First-principles data

We ran r2SCAN on CrPt4 (No. 87) and found that its polycrystalline transverse sound velocity is 1.961 km/s and its θ_D from elastic constants is 266.4 K. When ordered Sn0.6Ge0.4 (No. 74) is calculated with GFN1-xTB (tight binding), the polycrystalline transverse sound velocity is 1.776 km/s and the θ_D from elastic constants is 193.0 K. When Sr6As2PAt3 (No. 12) is calculated with PET-MAD-S 1.6 (machine-learned potential), the polycrystalline transverse sound velocity is 1.653 km/s and the θ_D from elastic constants is 163.5 K. When CuHg2GaTe3S (No. 8) is calculated with SevenNet-0 (machine-learned potential), the polycrystalline transverse sound velocity is 1.271 km/s and the θ_D from elastic constants is 137.7 K.